Simulation summary

Within RPBE//rev-vdW-DF2, detachment of acac from SiH3 in SiH3OC(CH3)(CHC(CH3)(O))* on Ru(0001), with both fragments remaining adsorbed (acac: acetylacetonate) (remark: it probably has a faster way to split; only an estimate, as no saddle converged; a reactant or product has no intact minimum) is found to have an ETS − E(gas-phase reactant) of -0.91 eV.